Computed values

Crystal	Case	Functional	Remark	Result	experimental value
junction between Ge and Ge₀.₀₃₁₂₅Si₀.₉₆₈₇₅, (110) orientation, at the in-plane lattice constant of Si₀.₂₅Ge₀.₇₅	-	HSE06+SOC	-	conduction-band offset (Ge0.03125Si0.96875 minus Ge) -0.412 eV; valence-band offset (Ge minus Ge0.03125Si0.96875) 0.664 eV; computed band gap Eg of Ge 0.646 eV; computed band gap Eg of Ge0.03125Si0.96875 0.897 eV	-
ε-Cu₁₅Si₄(100)/K2NiF4-type Ba₂ZrS₄(001) interface	-	r2SCAN+rVV10	-	closest atomic contact across the interface 2.22 angstrom; interface dipole barrier 1.58 eV	-
scheelite ZrGeO₄(001) contacted by monoclinic Pt₅Se₄(001)	-	r2SCAN+rVV10 with HSE06 band edges	this method failed a lab check: a barrier's change between two metals on one substrate	barrier height ΦBn 2.25 eV; barrier height ΦBp 3.57 eV	-
substitutional Co on the Ti site at the C54-TiSi₂(111)/Si(001) interface	1.12×10¹⁴ per cm²	r²SCAN	an idealized interface; this method failed its lab check	electron barrier height 0.48 eV; hole Schottky barrier height 0.30 eV	-
HfO₂–crystalline NbTiC₂ interface, interfacial oxygen 2 nm⁻²	-	r²SCAN	a learned potential made the glass	workfunction of the detached gate metal 5.742 eV; unrelaxed Wad 3.673 J/m²	-
orthorhombic Sr₂SnS₄(010)/ferroelectric orthorhombic HfO₂(110) interface	-	r2SCAN+rVV10	-	work of separation 1.14 J/m²; closest atomic contact across the interface 2.26 angstrom; interface dipole barrier -0.62 eV	-
Pnma PtSi(100) on P4/nmm PbBrF(001)	-	r2SCAN+rVV10	-	closest atomic contact across the interface 2.48 angstrom; interface dipole barrier -0.10 eV	-
MoTeSe/W₀.₅Mo₀.₅Te₂ vdW heterojunction	-	HSE06 with r2SCAN's spin-orbit shift	-	computed band gap Eg of W0.5Mo0.5Te2 1.286 eV; computed band gap Eg of MoTeSe 1.592 eV	-
F-terminated diamond(110) with a MoSi₂ overlayer	-	r²SCAN	-	interfacial energy σ -2.38 J/m²	-
Al₂O₃–crystalline MoAlN₂ interface, interfacial oxygen 4.5 nm⁻²	-	r2SCAN with HSE06 band edges	a learned potential made the glass; doubtful	barrier height ΦBp 3.471 eV	-
BP(001) with a RhPb overlayer	-	r2SCAN with HSE06 band edges	this method failed its lab check	barrier height ΦBn 1.35 eV; barrier height ΦBp 0.60 eV	-
HfO₂–crystalline Mo₃WN₄ interface, interfacial oxygen 7 nm⁻²	-	r²SCAN	a learned potential made the glass; this method failed its lab check	WF_eff 5.427 eV	-
Mg₀.₆Lu₀.₄O₁.₀₃N₀.₁₁/Ge heterojunction	-	r2SCAN with hybrid band edges	a learned potential made the glass; this method failed its lab check	conduction band offset (Mg₀.₆Lu₀.₄O₁.₀₃N₀.₁₁ minus Ge) 2.326 eV; valence band offset (barrier for holes from Ge into Mg₀.₆Lu₀.₄O₁.₀₃N₀.₁₁) 1.612 eV	-
Ca₂N contact to HfSe₂ monolayer	-	r2SCAN+rVV10 with HSE06 band edges	this method failed a lab check: a barrier's change between two contacts, against spectra	barrier height ΦBn 0.067 eV; barrier height ΦBp 1.069 eV	-
Na on Si(111)	-	r2SCAN with HSE06 band edges	-	barrier height ΦBn 0.75 eV; barrier height ΦBp 0.37 eV	Na on Si: Schottky barrier for electrons 0.43 eV (300 K, n-type)
Tl(0001)/Al-terminated Ti₂AlN(0001) (211 MAX structure)	-	r2SCAN+rVV10	-	work of separation 1.27 J/m²; work of adhesion (capped at twice the metal surface energy) 0.94 J/m²; Young's contact angle 0 °; vertical distance across the interface 2.59 angstrom	-
P63/mmc Ti(10-11) on Pm-3m TbHg(110)	-	r2SCAN+rVV10	-	work of separation 2.88 J/m²; closest atomic contact across the interface 2.77 angstrom; Φ(Ti) − Φ(TbHg) 0.31 eV	-
tetragonal CdZnTe₂(100) [zincblende (110)]/chalcopyrite CuInTe₂(110) heterostructure	-	r2SCAN+rVV10 with HSE06 band edges	-	valence-band offset (CdZnTe₂ minus CuInTe₂) -0.39 eV; conduction-band offset (CdZnTe₂ minus CuInTe₂) 0.31 eV	-
largely disordered CdTi on amorphous HfO2 with 4.5 O/nm² between them	-	r²SCAN	a learned potential made the glass	workfunction of the detached gate metal 3.980 eV	-
orthorhombic MoO₃(100) contacted by orthorhombic Ru₅Si₃(110)	-	r2SCAN+rVV10 with HSE06 band edges	this method failed a lab check: a barrier's change between two metals on one substrate	barrier height ΦBn 0.27 eV; barrier height ΦBp 2.93 eV	-
Fm-3m Mg2Ge(111) on P-3c1 Mg4Ta2O9(0001)	-	r2SCAN+rVV10	-	work of separation 1.16 J/m²; closest atomic contact across the interface 1.99 angstrom; interface dipole barrier 1.71 eV	-
Sm₀.₉Ti₀.₁O₁.₅₅/Si heterojunction	-	r²SCAN	a learned potential made the glass; this method failed its lab check	mass density of the insulator 6.681 g/cm³; optical permittivity of the dielectric 3.994	-
amorphous SiO₂/largely crystalline HfO₂ stack with an Eu–Rb oxide layer, 50% Eu and 50% Rb	-	r2SCAN with HSE06's opening	a learned potential made the glass; 4f levels left out	computed slab energy gap (Ec − Ev) 4.490 eV	-
cubic InSb(110) contacted by cubic TiW(110) [bcc (110)]	-	r2SCAN+rVV10 with HSE06 band edges	this method failed a lab check: a barrier's change between two metals on one substrate	barrier height ΦBn -0.52 eV; barrier height ΦBp 0.61 eV	-